Calculated properties

1. reaction Ru(EtCp)(dmpd)* → Ru(CH3C(CH)CHC(CH2)CH3)(EtCp)* + H* on Ru(0001), dmpd: 2,4-dimethylpentadienyl: r2SCAN+rVV10//rev-vdW-DF2 (remark: the same calculation in rev-vdW-DF2 missed its lab check) energy of the activated complex relative to the reactant in the gas phase -1.58 eV
2. *CH₃CH₂CH₃ → *CH₃CH₂CH₂ + *H over Mo(111): RPBE//rev-vdW-DF2 energy of the activated complex relative to the reactant in the gas phase 0.95 eV